Computed values

| Compound | Method | P-O distance to the leaving ligand in the reactant [Å] | Total Wiberg-Mayer bond order to the leaving ligand | Relaxed force constant of the bond that breaks [N/m] | Bader charge on the leaving ligand in the reactant [e] | Electronic dissociation energy to unrelaxed fragments [kJ/mol] |
|---|---|---|---|---|---|---|
| gas-phase reaction P(OH) → P + OH | PBE0-D3(BJ) | 1.636 | 1.07 | 454 | -0.74 | 375 |